Computed values

tetragonal zircon BVO (I4$_{1}$/amd, #141), Si$_{Bi}$, 1/6 substitution by DFT-PBEsol -> substitution energy -0.32 eV
FeCo6Ni5 (Immm), (001) surface, 15.5 Å film by DFT-PBEsol -> density of states within about 0.2 eV of the Fermi level 1.207 states/eV per atom, spin polarisation near the Fermi level -72.09 %, largest spin moment on one atom 2.530 μB
tetragonal TiMnAl$_{2}$ (P4/mmm, #123), Fe$_{Mn}$, 1/8 substitution by DFT-PBEsol -> substitution energy -0.06 eV
Sr2N2Cl (C2/c) by DFT-HSE06 -> calculated band gap 0.00 eV
cubic Mg$_{4}$VN$_{4}$ (P$\bar{4}$3m, #215) by DFT (LDA) -> density of states within about 0.4 eV of the Fermi level 0.394 states/eV per atom, spin polarisation near the Fermi level 70.42 %, largest spin moment on one atom 0.767 μB
trigonal Ru$_{3}$P$_{2}$ (P$\bar{3}$m1, #164), neutral Ru$_{P}$, supercell of 30 atoms by DFT-HSE06 -> density of states within about 0.4 eV of the Fermi level 0.391 states/eV per atom
hexagonal LiTaO$_{2}$ (P6$_{3}$/mmc, #194) by DFT-PBEsol -> lowest optical phonon at the zone centre (negative if imaginary) 53.45 cm⁻¹, mean electronic relative permittivity 7.718, long-wavelength refractive index (mean over directions) 2.778
FeAuZn (P4/nmm), (110) surface, 8.3 Å film by DFT-PBEsol -> net moment 0.74 μB per atom
orthorhombic CrMnNi$_{4}$ (Amm2, #38) by DFT-PBEsol (remark: doubtful) -> volume 10.5 Å³ per atom
orthorhombic Au$_{3}$In$_{4}$Sb$_{2}$ (Immm, #71) by DFT-r2SCAN (remark: doubtful) -> density of states within about 0.2 eV of the Fermi level 0.267 states/eV per atom
Sr2ZnAsBi (P-1), Cs substituting for Sr (3-fold site), 1 in 12 by DFT-HSE06 -> substitution energy 2.63 eV
monoclinic Cd$_{2}$Hg$_{2}$SiGeSe$_{8}$ (C2, #5) by DFT-PBEsol -> longitudinal speed of sound in a polycrystal 3.064 km/s, transverse speed of sound in a polycrystal 1.688 km/s, elastic Debye temperature 189.8 K
triclinic InAl$_{3}$B$_{2}$P$_{6}$ (P1, #1), neutral Va$_{P}$ (site 1 of 6), supercell of 24 atoms by DFT-HSE06 -> calculated gap between filled and empty levels 0.000 eV
(100)-oriented tetragonal Co$_{2}$NiAl surface (I$\bar{4}$m2, #119), 7.3 Å thick film by mBEEF -> net moment 0.88 μB per atom
Pt5Cu6Zn (Immm) by DFT-r2SCAN -> density of states within about 0.4 eV of the Fermi level 0.567 states/eV per atom
monoclinic VP$_{4}$ (vanadium tetraphosphide) (C2/c, #15) by DFT-r2SCAN -> density of states within about 0.4 eV of the Fermi level 0.441 states/eV per atom